Simulation summary

With mBEEF, we obtain for ErPdO2 (space group R-3m) a magnetization M of 0.8 μB per atom.
With mBEEF, we obtain for the Mn-Co-Al-In compound MnCo₄Al₂In (space group Pmmm) a magnetization M of 0.7 μB per atom.
Calculations on the Er-Li-Au compound ErLi₂Au₃ (space group P4/mmm) with DFT-LDA (remark: not the ground state) yield a magnetization M of 0.4 μB per atom.
With HSEsol, we obtain for Sr₂MnO₃ (strontium manganese oxide) (space group C2/c) (remark: not the ground state) a magnetization M of 0.8 μB per atom.
Calculations on the Cr-Rh-Ni compound CrRh₂Ni₉ (space group P4/mmm) with DFT-LDA yield a magnetization M of 0.2 μB per atom.
With HSE06 hybrid DFT, we obtain for PbRuO₃ (lead ruthenium oxide) (space group Pnma) (under an applied pressure of 4 GPa) (remark: doubtful: the cell isn't fully relaxed) a magnetization M of 0.4 μB per atom.
With DFT (PBEsol), we obtain for Ti₂CrIr₂CuGa₂ (space group P4̄m2) (ordered, space group P4̄m2, 100% unlike pairs) a magnetization M of 0.2 μB per atom.
With r2SCAN meta-GGA, we obtain for ErIrSi₃ (erbium iridium silicide) (space group I4mm) ([001] axis strained uniaxially by -0.8%) a magnetization M of 0.5 μB per atom.
Calculations on the Cr-Pd-Au compound CrPd₄Au₃ (space group I4/mmm) (ferromagnetic) with WC yield a magnetization M of 0.4 μB per atom.
Calculations on KMnSb (potassium manganese antimonide) (space group P4/nmm) with PBEsol+U+SOC yield a magnetization M of 0.0 μB per atom.
With r2SCAN-L, we obtain for Fe₆InSi (iron indium silicide) (space group P6̄m2) a magnetization M of 1.7 μB per atom.
Calculations on NpS₂ (neptunium sulfide) (space group P4/nmm) with WC yield a magnetization M of 1.2 μB per atom.
With vdW-DF-cx, we obtain for the Mn-Au-Ag compound MnAu₂Ag₆ (space group P1̄) ([100] axis strained uniaxially by +2%) a magnetization M of 0.5 μB per atom.
Calculations on the Co-Ru compound Co₃Ru (space group P6̄m2) with r2SCAN meta-GGA yield a magnetization M of 1.3 μB per atom.
With mBEEF, we obtain for BaCrS₂ (barium chromium sulfide) (space group P4/nmm) (udud magnetic order) a magnetization M of 0.0 μB per atom.
With DFT-LDA, we obtain for Ba₆Ni₅O₁₅ (barium nickel oxide) (space group R32) a magnetization M of 0.1 μB per atom.